MoZr₂Si₂ (P4/mbm) / r2SCAN / net moment 0.0 μB per atom
Sc₂CaO₄ (Pnma) / HSE06 / net moment 0.0 μB per atom